Calculated properties

RPBE-D3//r²SCAN+rVV10 run on HCHO on the (101) face of low-cristobalite SiO2 bearing 4.9 single silanol groups per nm², coverage 0.61 per nm², reacted: CH3O2 (with OH from the surface, on Si) (remark: the same calculation in r2SCAN+rVV10 missed its lab check; other products may be lower) finished: energy change on reactive adsorption of the gas-phase molecule (negative if exothermic) = -0.71 eV